(101) surface of α-cristobalite SiO2 with 4.9 Q³ silanols/nm², band of the antisymmetric C-H stretch of CH3 bonded to Si (6 modes per cell) at the reacting site before the step O-SiMe3* + GaMe3 → O-GaMe2* + SiMe4 (earlier: SiMe3(NMe2) binds at O-H and loses NMe2 as HNMe2), cell area 1.6 nm² | r2SCAN+rVV10 (remark: such values missed their lab check in r2SCAN+rVV10) | harmonic wavenumber of the band's lowest mode 3089 cm-1 | harmonic wavenumber of the band's highest mode 3098 cm-1 | harmonic wavenumber (as seen by a field normal to the surface) 3097 cm-1 | harmonic wavenumber (as seen by a field parallel to the surface) 3091 cm-1